crystal & symmetry & case & theory & remark & result \\
\hline
orthorhombic ordered W$_{0.5}$Mo$_{0.5}$SSe & Pmn2$_1$ & scandium dopant on a tungsten site (Sc$_{\mathrm{W}}$), substitution level 1/4 & rVV10 & doubtful: the cell isn't fully relaxed & total spin moment per cell 0.079 μ_B; max. atomic spin moment m$_s$ 0.166 μ_B \\
Sc6GeTe5 & C2/m & - & HISS & - & D(E) averaged from about 0.4 eV below to about 0.4 eV above E$_F$ 0.422 states/eV per atom \\
(010) monoclinic ordered La$_2$Br$_{2.5}$Cl$_{0.5}$ surface & C2/m & d$_{slab}$ = 6.0 Å & WC & - & work function 2.48 eV \\
triclinic ordered In$_{0.125}$Ga$_{0.75}$Al$_{0.125}$Sb & P1 & neutral vacant antimony site (Vac$_{\mathrm{Sb}}$) (site 3 of 8), calculated in a cell of 32 atoms & HSE06 hybrid DFT & - & calculated energy of the lowest unoccupied state relative to the highest occupied state 0.000 eV \\
tetragonal In$_6$PAs$_3$Sb$_2$ & P$\bar{4}$m2 & neutral phosphorus self-interstitial (P$_{\mathrm{i}}$), 24-atom cell, μ$_i$ = μ$_i$(pure element) & MS1 & doubtful: it includes the strain energy of another functional's geometry & formation energy E$_f$ 2.27 eV \\
hexagonal Hf$_3$Pb & P6$_3$/mmc & - & DFT-LDA & - & calculated band gap 0.00 eV \\
xifengite (Fe$_5$Si$_3$) & - & palladium dopant on an iron site (Pd$_{\mathrm{Fe}}$) (15-fold site), substitution level 1/20 & DFT-LDA & - & D(E) averaged from about 0.4 eV below to about 0.4 eV above E$_F$ 0.903 states/eV per atom; electron spin polarization in an energy window around E$_F$ -44.21 %; total spin moment per cell 29.04 μ_B; max. atomic spin moment m$_s$ 1.866 μ_B \\
tetragonal BaAl$_2$Ge$_2$ & I4/mmm & - & DFT (PBEsol) & - & D(E) averaged from about 0.2 eV below to about 0.2 eV above E$_F$ 0.231 states/eV per atom \\
(11$\bar{2}$0) hexagonal ordered Zr$_{0.5}$Ti$_{0.5}$As surface & P6$_3$mc & d$_{slab}$ = 7.4 Å & PET-MAD-S 1.6 (machine-learned potential) & - & specific surface energy 1.51 J/m2 \\
tetragonal Ir$_4$CuGa$_3$ & I4/mmm & neutral copper antisite on the gallium site (Cu$_{\mathrm{Ga}}$) (8-fold site), 32-atom cell, μ$_i$ = μ$_i$(pure element) & SevenNet-l3i5 (machine-learned potential) & - & formation energy E$_f$ 1.07 eV \\
(101) tetragonal SrRuGa surface & P4/nmm & d$_{slab}$ = 3.8 Å & r2SCAN meta-GGA & - & specific surface energy 1.10 J/m2 \\
(100) calcium metagermanate perovskite surface & Pnma & d$_{slab}$ = 5.3 Å & rigid-ion Morse (force field) & - & specific surface energy 1.65 J/m2 \\